Computed values

At the vdW-DF3-opt2 level, monoclinic nickel diphosphide (space group C2/c) (remark: doubtful: it includes the strain energy of another functional's geometry) shows a ΔE relative to the pyrite structure of 46.57 meV/atom.